formula	system	functional	remark	formation energy relative to the as-built neutral site at charge 0 [eV]
regular Si atom (as a self-trapping site) near the interface of HfO2/SiO2 on Si(001) (model 2)	1.6 Å into the amorphous SiO2 from interface 3, the second interface of SiO2 with HfO2, at a site bonded to 4 O, Fermi level at the VBM of Si	HSE	one site in one model; not checked against measurements	0.00
a regular Si atom (as a self-trapping site) near the interface of SiO2 on the polar faces of 4H-SiC	1.4 Å into the amorphous SiO2 from interface 1, the Si face, (0001), of 4H-SiC against SiO2, at a site bonded to 4 O, Fermi level at the VBM of 4H-SiC	r²SCAN	one site in one model; not checked against measurements	0.00